Calculated properties

We ran DFT-PBE on orthorhombic ZrSiO4 (zirconium orthosilicate) (space group Cmmm, orthorhombic) (keeping the ZrGeO4 lattice) and found that its hole mass (harmonic mean over directions) is 1.840 m_e.
When hexagonal PI3 (phosphorus triiodide) (space group P6_3, hexagonal) is calculated with GLLB-SC (remark: doubtful), the hole mass (harmonic mean over directions) is 1.831 m_e.
We ran DFT-PBE on monoclinic GeO6SiSn (space group P2, monoclinic) (remark: doubtful) and found that its hole mass (harmonic mean over directions) is 2.784 m_e.
We ran rSCAN on a sheet of SnPtS4 and found that its hole mass (harmonic mean over directions) is 0.473 m_e.
When trigonal Ag2BrCl2Li (space group P3m1, trigonal) (+3% (0001) biaxial strain) is calculated with DFT-PBEsol (remark: doubtful), the hole mass (harmonic mean over directions) is 1.368 m_e.
We ran DFT-PBEsol on orthorhombic Cd3SeTe2 (space group Imm2, orthorhombic) and found that its hole mass (harmonic mean over directions) is 0.131 m_e.
When trigonal yttrium oxysulphide (under biaxial strain of +2% in the (11-20) plane, other dimensions fixed) is calculated with DFT-PBE, the hole mass (harmonic mean over directions) is 0.978 m_e, the energy relative to the unstrained cell is 10.37 meV/atom and the mean in-plane stress, positive in tension is 4.941 GPa.
We ran r²SCAN+rVV10 on trigonal Al5BN6 (space group P3m1, trigonal) (2.5 GPa) and found that its hole mass (harmonic mean over directions) is 0.822 m_e.
When rhombohedral BiScSe2Te (space group R3m, rhombohedral) is calculated with DFT-PBE, the hole mass (harmonic mean over directions) is 0.399 m_e.
We ran DFT-PBE on tetragonal Ca2NbO6Sc (space group P4/mmm, tetragonal) (remark: doubtful) and found that its hole mass (harmonic mean over directions) is 1.393 m_e.
We ran DFT-PBEsol on monoclinic GeO8Si3 (space group C2, monoclinic) (+1% (001) biaxial strain) and found that its hole mass (harmonic mean over directions) is 2.262 m_e.
When HgCl (space group I4/mmm) is calculated with LDA (VWN), the hole mass (harmonic mean over directions) is 1.248 m_e.
We ran DFT (LDA) on NaScF4 (space group P-6) (+2% biaxial strain in the (11-20) plane) (remark: doubtful) and found that its hole mass (harmonic mean over directions) is 6.186 m_e.
When trigonal Al3Ga5Se8 (space group P3m1, trigonal) is calculated with DFT (LDA), the hole mass (harmonic mean over directions) is 0.277 m_e.
When trigonal Al3As2P (space group P3m1, trigonal) is calculated with DFT-PBE, the hole mass (harmonic mean over directions) is 0.291 m_e.
When monoclinic Cu2InO4Sc (space group C2/m, monoclinic) (under biaxial strain of -4.5% in the (010) plane, other dimensions fixed) is calculated with LDA+U (remark: doubtful), the hole mass (harmonic mean over directions) is 1.984 m_e.
We ran RPBE on wurtzite silicon carbide and found that its hole mass (harmonic mean over directions) is 0.692 m_e. As measured, SiC (alpha, wurtzite, P63mc) has a hole mass of 1 m_e (300 K).
When tetragonal Ba3In2O6 (space group I4/mmm, tetragonal) is calculated with DFT-PBEsol, the hole mass (harmonic mean over directions) is 0.996 m_e.
When monoclinic MoS2Se6W3 (space group Pm, monoclinic) (ε_[010] = +4.5%, uniaxial) is calculated with GFN1-xTB (tight binding), the hole mass (harmonic mean over directions) is 0.673 m_e, the energy relative to the unstrained cell is 17.26 meV/atom and the uniaxial stress, positive in tension is 6.303 GPa.
We ran DFT-PBE on paraelectric lithium tantalate (8 GPa) and found that its hole mass (harmonic mean over directions) is 0.733 m_e.
We ran DFT-PBEsol on tetragonal S3Se2Zn5 (space group I-4m2, tetragonal) and found that its hole mass (harmonic mean over directions) is 0.323 m_e, its shear modulus (Hill average) is 32.08 GPa, its Young's modulus (Hill average) is 83.94 GPa, its elastic constant C11 is 124.8 GPa and its elastic constant C12 is 34.94 GPa.
We ran revPBE on monoclinic HfTiO4 (hafnium titanate) (space group Pc, monoclinic) (remark: doubtful) and found that its hole mass (harmonic mean over directions) is 2.876 m_e.
We ran rev-vdW-DF2 on paraelectric antimony sulfide iodide (uniaxial strain ∥ [010]: +2.4%, transverse dimensions constant) (remark: doubtful) and found that its hole mass (harmonic mean over directions) is 0.577 m_e.
We ran LAK on SnSi4C5 (space group R3m) and found that its hole mass (harmonic mean over directions) is 0.625 m_e.
We ran DFT-r2SCAN on Cu2ScAlO4 (space group C2/m) (remark: doubtful) and found that its hole mass (harmonic mean over directions) is 5.322 m_e.
When rhombohedral GaO6Sc3 (space group R3, rhombohedral) (+1.5% (11-20) biaxial strain) is calculated with DFT-r2SCAN (remark: doubtful), the hole mass (harmonic mean over directions) is 1.403 m_e.
We ran DFT (LDA) on tetragonal C5GeSi4 (space group I-4m2, tetragonal) (under biaxial strain of +2.4% in the (001) plane, other dimensions fixed) (remark: doubtful) and found that its hole mass (harmonic mean over directions) is 0.561 m_e.
We ran DFT (LDA) on monoclinic MgO2Zn (space group Cm, monoclinic) and found that its hole mass (harmonic mean over directions) is 0.811 m_e.
We ran r²SCAN+rVV10 on orthorhombic FeHf2KO6 (space group Amm2, orthorhombic) (remark: not the ground state) and found that its hole mass (harmonic mean over directions) is 1.822 m_e and its largest spin moment on one atom is 3.683 μB.
We ran PBE+D3(BJ) on monoclinic Cl8HfZr (space group P2, monoclinic) (+1% (100) biaxial strain) (remark: doubtful) and found that its hole mass (harmonic mean over directions) is 2.059 m_e.
When orthorhombic Ba2GaNbO6 (space group Pmm2, orthorhombic) is calculated with DFT-r2SCAN (remark: doubtful), the hole mass (harmonic mean over directions) is 1.459 m_e.
We ran DFT-PBEsol on trigonal Cd2S3SeZn2 (space group P3m1, trigonal) and found that its hole mass (harmonic mean over directions) is 0.318 m_e, its shear modulus (Hill average) is 21.17 GPa, its Young's modulus (Hill average) is 57.25 GPa, its elastic constant C11 is 91.57 GPa and its elastic constant C12 is 48.92 GPa.